AbA AbA WSSe bilayer, upper layer S-W-Se and lower layer Se-W-S (bottom to top) (under a vertical pressure of 8 GPa, sites lettered from the bottom, anions in capitals) was studied in LDA (remark: not checked against measurements), where its energy (enthalpy) relative to AbA BcB stacking equals 356.88 meV per unit cell and its interlayer spacing between the facing atomic planes equals 3.073 Å.